Computed values

According to PW91, Sc2Pt3Si2 (Pbam) (+1.5% biaxial strain in the (010) plane) has a density of states within about 0.4 eV of the Fermi energy of 0.266 states/eV per atom.

According to r²SCAN, hexagonal calcium iron nitride (Ca₃FeN₃) (P6₃/m, No. 176) (under biaxial strain of +1% in the (0001) plane, other dimensions fixed) has a density of states within about 0.4 eV of the Fermi energy of 0.222 states/eV per atom and a maximum spin magnetic moment on a single atom of 2.070 Bohr magnetons.

At the GGA-PBEsol level, monoclinic ordered TaW₀.₅Mo₁.₅C₃ (Cm, No. 8) (+4.5% uniaxial deformation along [001]) shows a density of states within about 0.4 eV of the Fermi energy of 0.446 states/eV per atom.

According to GGA-PBEsol, orthorhombic PtRh₂Ni₃Al₆ intermetallic (Pmm2, No. 25) (under biaxial strain of +4.5% in the (100) plane, other dimensions fixed) has a density of states within about 0.4 eV of the Fermi energy of 0.449 states/eV per atom, a strain energy of 57.49 meV/atom and a mean in-plane normal stress in the tension-positive convention of 14.69 GPa.

According to r²SCAN+D3(BJ), orthorhombic B₂NSb (Amm2, No. 38) has a density of states within about 0.4 eV of the Fermi energy of 0.210 states/eV per atom.

According to rVV10, trigonal bismuth selenide (Bi₂Se) (P-3m1, No. 164) (under biaxial strain of +1% in the (0001) plane, other dimensions fixed) has a density of states within about 0.4 eV of the Fermi energy of 0.589 states/eV per atom and a mean in-plane normal stress in the tension-positive convention of 0.872 GPa.

According to GGA-PBE, monoclinic tantalum molybdenum vanadium carbide (Ta₃Mo₂VC₆) (Pm, No. 6) has a density of states within about 0.4 eV of the Fermi energy of 0.451 states/eV per atom.

According to r²SCAN+D3(BJ), TaNb2ReS8 (P2/m) has a density of states within about 0.4 eV of the Fermi energy of 0.464 states/eV per atom.

At the GGA-PBEsol level, Al4HfZrC5 (R3m) (-1% biaxial strain in the (0001) plane) shows a density of states within about 0.4 eV of the Fermi energy of 0.156 states/eV per atom, a strain energy of 3.595 meV/atom and a mean in-plane normal stress in the tension-positive convention of -4.950 GPa.

According to GFN1-xTB (tight binding), trigonal SnW₃S₅Se₃ (P3m1, No. 156) (-4.5% uniaxial deformation along [11-20]) (remark: doubtful: it relaxed to a cell whose proportions differ from the given one's by over 8%) has a density of states within about 0.4 eV of the Fermi energy of 0.189 states/eV per atom, a strain energy of 18.18 meV/atom and a uniaxial stress (tension positive) of -6.889 GPa.

At the GGA-PBE level, TaNbC2 (P-6m2) shows a density of states within about 0.4 eV of the Fermi energy of 0.438 states/eV per atom.

According to r²SCAN+rVV10, Ti6SeS5 (P-6m2) has a density of states within about 0.4 eV of the Fermi energy of 0.538 states/eV per atom.

At the r²SCAN+D4 level, orthorhombic Cu₃LaBa₂O₇ (under 10 GPa pressure) shows a density of states within about 0.4 eV of the Fermi energy of 0.255 states/eV per atom.

According to GGA-PBEsol, hexagonal lithium cobalt phosphide (LiCo₆P₄) (P-6m2, No. 187) has a density of states within about 0.4 eV of the Fermi energy of 0.562 states/eV per atom.

At the DFT-LDA level, monoclinic molybdenum telluride (MoTe₂) (P2₁/m, No. 11) ((001)-plane biaxial strain: +1%) shows a density of states within about 0.4 eV of the Fermi energy of 0.362 states/eV per atom, a strain energy of 2.307 meV/atom and a mean in-plane normal stress in the tension-positive convention of 1.440 GPa.

According to r²SCAN+rVV10+SOC, trigonal V₂Nb₄C₃N₃ (P3m1, No. 156) ((11-20)-plane biaxial strain: +3%) has a density of states within about 0.4 eV of the Fermi energy of 0.505 states/eV per atom.